Nb₂MnFe₃ (space group P6₃/mmc); r²SCAN; niobium 4d occupation number per atom 4.4; occupied Nb 4d band centre relative to EF -2.27 eV; manganese 3d occupation number per atom 5.7; occupied Mn 3d band centre relative to EF -2.58 eV; iron 3d occupation number per atom 6.7; occupied Fe 3d band centre relative to EF -2.71 eV
BaMgSiSe₄ (space group P2₁/m); r²SCAN+rVV10; barium 5p occupation number per atom 6.0; band center ε_5p − E_VBM of occupied Ba states -13.28 eV; silicon 3p occupation number per atom 2.3; selenium 4p occupation number per atom 5.0; band center ε_4p − E_VBM of occupied Se states -2.57 eV
K₂IrCuH₆ (space group P3̄m1); r²SCAN; hydrogen 1s occupation number per atom 1.3; band center ε_1s − E_VBM of occupied H states -4.19 eV
PdO₂ (space group Pnnm); r²SCAN; palladium 4d occupation number per atom 7.8; band center ε_4d − E_VBM of occupied Pd states -4.11 eV; oxygen 2p occupation number per atom 4.8; band center ε_2p − E_VBM of occupied O states -3.64 eV